* Ta3PtN in No. 221: SevenNet-0 (machine-learned potential) compression modulus 254 GPa
* CoCuSn8 in No. 21: DFT (PBEsol) compression modulus 66 GPa